Calculated properties

At the HSE06 level, GdCuO2 (space group P63/mmc) (-3% biaxial strain in the (0001) plane) shows a magnetic moment of 1.8 μB/atom. At the mBEEF level, hexagonal CoS (space group P6₃/mmc, hexagonal) (on the lattice of TaS) shows a magnetic moment of 0.5 μB/atom. According to AM05, cubic AlRu₃ (space group Fm-3m, cubic) has a magnetic moment of 0.3 μB/atom. At the HSE06 level, TiAu3 (space group Pm-3m) shows a magnetic moment of 0.6 μB/atom. According to HSE06, tetragonal InAg₂Ni (space group I4/mmm, tetragonal) (on the lattice of AuAg2In) has a magnetic moment of 0.2 μB/atom. According to r2SCAN+rVV10, orthorhombic VCdAg₂S₂Te₂ (space group Fmm2, orthorhombic) has a magnetic moment of 0.1 μB/atom. According to HSE06, cubic TlNiCoMn (space group F-43m, cubic) has a magnetic moment of 1.5 μB/atom. At the r2SCAN level, rhombohedral Fe₂O₃ (space group R-3c, rhombohedral) shows a magnetic moment of 0.4 μB/atom. When it is measured, the saturation moment per atom is 0.002 μB (α (hematite), in a saturating field, along perpendicular to [111], weak ferromagnetic moment of canted antiferromagnet). At the vdW-DF-C09 level, Ti3Te4 (space group R-3m) shows a magnetic moment of 0.5 μB/atom. According to PBEsol+U, K2NiF2Br2 (space group C2/m) has a magnetic moment of 0.3 μB/atom. At the vdW-DF level, monoclinic Al₂Ni₃Co (space group P2/m, monoclinic) shows a magnetic moment of 0.3 μB/atom. At the WC level, rhombohedral CuCaF₆ (space group R-3, rhombohedral) (-0.8% biaxial strain in the (0001) plane) shows a magnetic moment of 0.1 μB/atom. At the PBEsol+SOC level, tetragonal MoZrSi₆ (space group P4/mmm, tetragonal) shows a magnetic moment of 0.0 μB/atom. At the r2SCAN level, cubic MnNi₄Ge₃ (space group Im-3m, cubic) (remark: not the ground state) shows a magnetic moment of 0.6 μB/atom. According to HSE06, Pd3FeZn2 (space group P4/mmm) has a magnetic moment of 0.6 μB/atom. According to PBEsol, orthorhombic Co₂TiSc (space group Cmmm, orthorhombic) (remark: doubtful: two programs disagree under PBEsol) has a magnetic moment of 0.2 μB/atom. According to WC, cubic PbCoTi₂ (space group F-43m, cubic) (on the lattice of Ti2CoAl) has a magnetic moment of 0.7 μB/atom. At the PBEsol level, tetragonal CoMoEuP₂ (space group I-4m2, tetragonal) (on the lattice of EuFeCoP2) shows a magnetic moment of 1.4 μB/atom. At the rev-vdW-DF2 level, K3MgCuBiO6 (space group C2) shows a magnetic moment of 0.1 μB/atom. At the HISS level, L12 Ni₃Mn (+2% uniaxial strain along [001], other dimensions held) (remark: doubtful: the run may have ended in a false, metastable or unconverged electronic or spin state) shows a magnetic moment of 1.5 μB/atom. In the lab, unstrained Ni3Mn (Cu3Au(L1_2) type, ordered, Pm-3m) shows a saturation moment per atom of 1.1 μB (extrapolated to 0 K, highest reported value). At the PBEsol level, cubic LaFeO3 (space group Pm-3m) shows a magnetic moment of 0.5 μB/atom. In experiments on LaFeO3 (orthorhombic perovskite, Pnma), the saturation moment per atom is 0.0088 μB (single crystal, in a saturating field, weak ferromagnetic moment of canted antiferromagnet). According to r2SCAN, triclinic HgMn₃Te₄ (space group P1, triclinic) has a magnetic moment of 0.0 μB/atom. At the PBEsol level, L12 Ni₃Cr (space group Pm-3m, cubic) (-1% uniaxial strain along [001]) shows a magnetic moment of 0.5 μB/atom. At the r2SCAN level, Pd2NiSn (space group Fm-3m) (on the lattice of Pd2AgSn) shows a magnetic moment of 0.1 μB/atom. According to optB86b-vdW, orthorhombic FeCa₂O₃ (space group Immm, orthorhombic) has a magnetic moment of 0.4 μB/atom. At the HSE06 level, tetragonal Zn₂MnBa₂As₂O₂ (space group I4/mmm, tetragonal) (+1% biaxial strain in the (001) plane) shows a magnetic moment of 0.6 μB/atom. At the LDA level, trigonal VWS₃Se (space group P3m1, trigonal) (+1.5% biaxial strain in the (0001) plane, other dimensions held) shows a magnetic moment of 0.1 μB/atom. According to PBEsol, tetragonal Mn₂Mg₂SeTe₃ (space group P-4m2, tetragonal) (on the lattice of Mg2Zn2SeTe3) has a magnetic moment of 1.2 μB/atom. At the M06-SX level, SrLaFe2O6 (space group Fm-3m) shows a magnetic moment of 0.9 μB/atom. At the SCAN level, NiPtGe (space group F-43m) (on the lattice of PdPtGe) shows a magnetic moment of 0.1 μB/atom. According to PBEsol+SOC, orthorhombic CuGeO₃ (remark: not the ground state) has a magnetic moment of 0.2 μB/atom. According to rVV10, trigonal VTe₂ (space group P-3m1, trigonal) (+1.2% shear strain between [1-100] and [0001]) has a magnetic moment of 0.4 μB/atom.